Simulation summary

Compound & System & Functional & Remark & Quadrupole coupling C_Q of ¹⁷O [MHz] \\
\hline
InGaZnO$_4$ in the amorphous phase & O atom (bonded to 4 In; 2.74 Å from the defect) at an O vacancy holding one H (charge -1; as H on metal; the missing O was bonded to 1 In, 1 Ga and 1 Zn; nearest metals In at 1.8 Å, Zn at 1.9 Å, Ga at 2.1 Å, In at 2.7 Å and In at 3.5 Å) & HSE06 on r²SCAN geometries & such values missed their lab check; a learned potential made the glass; it may ionize in a larger cell; metals trap two of the electrons, and in HSE06 such forms are almost never as stable as charge +1 & 3.03 \\